Within OFR2, Hf2Zr2CN [#5] (remark: doubtful: it includes the strain energy of another functional's geometry) is found to have a Zr4CN–Hf4CN mixing energy (I-4m2 endmembers as reference) of 2.736 meV/atom.

Hf7ZrC2N2 [#5] was studied in OFR2 (remark: doubtful: it includes the strain energy of another functional's geometry), where its Zr4CN–Hf4CN mixing energy (I-4m2 endmembers as reference) equals -2.825 meV/atom.